| compound | space group | system | functional | remark | result |
|---|---|---|---|---|---|
| fluorine interstitial (F_i) in a-In-Ga-Zn-O with In:Ga:Zn = 3:1:2 | - | fluoride site at q = -1, bond lengths F–Ga 1.99 Å and F–In 2.28 Å, E_F at the CBM, referenced to ½F2 | DD-PBE0 | a learned potential made the glass; not checked against measurements; one site in one model | formation energy (charge -1) -3.20 eV |
| TiO2 (anatase, clean (101) surface) | - | reaction HfCl4 → HfCl3* + Cl* (dissociative adsorption), 1.16 nm² surface cell | r²SCAN+rVV10 | not checked against measurements | adsorption energy before reaction (negative if bound) -2.64 eV; reaction energy (from the separated reactants to the product) -1.92 eV; reaction energy (from the separated reactants to the product, at the best site found) -2.17 eV |
| the gas-phase dissociation Zn(OMe)2⁻ → Zn(OMe)⁻ + OCH3 | - | - | ωB97M-V//ωB97X-D3(BJ) | not checked against measurements | dissociation energy at 0 K 2.20 eV |
| gas-phase dissociative electron attachment e⁻ + SnMe(NMe2)3 → SnMe(NMe2)2⁻ + NMe2 | - | - | r²SCAN-D4//ωB97X-D3(BJ) | not checked against measurements | thermochemical threshold energy at 0 K 0.28 eV |
| low quartz (SiO2) | - | Be-for-Si substitution, total magnetic moment 1 μB for q = +1 and 0 μB for q = 0 | HSE06 hybrid DFT | the same atoms are lower as another defect; the spin is unsure; from an extrapolated curve; such barriers missed their lab check, and real ones can be far lower | classical capture barrier from the configuration-coordinate curves (hole capture at charge 0) 0.04 eV; Marcus capture barrier (hole capture at charge 0) 0.06 eV |
| the aqueous cleavage of the B-O bond of B(OH)2-OSi(OH)3 (a cluster model of borosilicate glass) by two HF | - | 3 further explicit waters, etchant at 1 mol/L, its parts already together, associative path | r²SCAN-D4/SMD//B3LYP-D4 | this method missed its lab check | Gibbs energy of the product complex relative to the separated reactants (25 °C) -9.8 kJ/mol |
| AlCl3(a) → AlCl2(a) + Cl(a) on the Rh(111) facet | - | - | optB88-vdW//rev-vdW-DF2 | the same calculation in rev-vdW-DF2 missed its lab check | activation barrier from the adsorbed reactant 0.12 eV; energy of the transition state relative to the gas-phase reactant -2.01 eV |
| anatase-type TiO2 doped with 1 Ti-site Al and 1 O-site Cl per 8 formula units | - | most stable arrangement identified, P1 cell fully relaxed at 0 GPa | DFT (PBEsol) | not checked against measurements | lowest zone-center optical phonon (24-atom cell, no LO-TO splitting) 72 cm-1; highest zone-center optical phonon (24-atom cell, no LO-TO splitting) 863 cm-1 |
| (OH + H)/Si(100)-(2×1) (one pair per dimer, all OH on one side of the row) | - | surface O atom (bonded to H and Si, and to Hf of the adsorbate; level with the adsorbate-free surface's top heavy atom; one of 2 alike) beside intact adsorbed HfCl4, at a coverage of 0.85/nm² | PBEsol ΔSCF on r²SCAN+rVV10 geometries | its lab check passed, but had no case like this | core-level O 1s binding energy (from the vacuum level of the adsorbate-free surface, calibrated to one measured line) 537.13 eV |
| gas-phase dissociative ionization e⁻ + W(NtBu)2(NMe2)2 → W(NtBu)2(NMe2) + NMe2⁺ + 2 e⁻ | - | - | B2GP-PLYP-D3(BJ)//ωB97X-D3(BJ) | not checked against measurements; a ground state's spin is unsure; the ion is taken intact, though it has a lower isomer | thermochemical threshold energy at 0 K 12.69 eV |
| wurtzite AlN | P63mc | K on Al's site, charge -2, no free-carrier scattering, 1e20 defects/cm³ | PBEsol (partly with r²SCAN force constants) + T-matrix and Boltzmann transport | the same calculation in r2SCAN missed its lab check on dopants that give free carriers; the defect's scattering is probably a little low | mean phonon-defect scattering rate (2 THz) 2.8 ns⁻¹; mean phonon-defect scattering rate (3 THz) 63 ns⁻¹; mean phonon-defect scattering rate (4 THz) 350 ns⁻¹; mean phonon-defect scattering rate (6 THz) 120 ns⁻¹; mean phonon-defect scattering rate (8 THz) 130 ns⁻¹; mean phonon-defect scattering rate (12 THz) 130 ns⁻¹ |
| RuH(PF2)2(PF3)* dissociation into RuH(PF2)2* and PF3* on Ru(0001) | - | - | harmonic transition-state theory on optB88-vdW//rev-vdW-DF2 | the same calculation in rev-vdW-DF2 missed its lab check on barriers; only an estimate, as no saddle converged | log10 of the forward rate constant in s⁻¹ (200 °C) -0.2; log10 of the forward rate constant in s⁻¹ (300 °C) 2.1; log10 of the forward rate constant in s⁻¹ (400 °C) 3.8; log10 of the backward rate constant in s⁻¹ (300 °C, per site at unit coverages) 2.4 |
| O at the coincidence boundary between Cu (111) and hexagonal wurtzite AlN (000-1) terminated by N | - | area per solute 0.72 nm², supercell with 13:9 surface cells, rotation angle 13.9°, in-plane strains in AlN of -2.2% and -2.2% | r2SCAN meta-GGA | not checked against measurements; an idealized interface, with no sites tried inside the AlN; a lower, rearranged form isn't counted | segregation energy from an interstitial site in bulk Cu (negative if bound) (most stable site) -0.96 eV |
| amorphous InGaZnO4 | - | Ga atom (bonded to 4 O at 1.80 to 1.87 Å), quenched sample no. 3, free of defects | r²SCAN with semicore states | such values missed their lab check; a learned potential made the glass | quadrupole coupling C_Q of ⁷¹Ga 17.9 MHz |
| hydrogenated amorphous silicon, with 10% H (modelled as H12Si108) | - | reaction Si-Si + H2 → Si-H + H-Si of one molecule with one Si-Si bond, at one 2.43 Å bond picked for a low product, with the attacked Si bonded to 4 Si, and the leaving Si to 4 Si at angles of 62°, 91° and 119° to the bond | r²SCAN+rVV10 | barely checked against measurements; a learned potential made the glass; some cells of the glass have a lower form; probably about 0.2 eV too low, to judge by coupled cluster on molecules; the highest of 2 saddles; a higher saddle may lie on the way | transition-state energy (relative to the free gas and the empty glass) 1.36 eV |
| Ti(OiPr)4 adsorbed on TiN(111), with a full layer of NH in the places of the next N | - | coverage 0.68 × 10¹⁴ cm⁻², molecular state | r²SCAN+rVV10 | an idealized termination | deformation energy of the surface 0.04 eV; deformation energy of the adsorbate 0.03 eV; interaction energy of the deformed adsorbate and surface -1.16 eV; nonlocal dispersion term of the adsorption energy -0.84 eV |